Computed values

compound & space group & case & method & lowest optical phonon frequency at Γ (imaginary shown as negative) [1/cm] \\
\hline
Nb$_2$AuC (niobium gold carbide) & R-3m & - & r2SCAN & 74.74 \\
Cu$_2$NiPbO$_4$ (copper nickel lead oxide) & P2/m & in the Cu$_2$NiSnO$_4$ lattice & PET-OMat-S (machine-learned potential) & 56.56 \\
TlAu$_2$Sb (thallium gold antimonide) & Pm & - & SevenNet-0 (machine-learned potential) & 27.66 \\
CaPd2AgZn2 & P-3m1 & - & LDA & 78.35 \\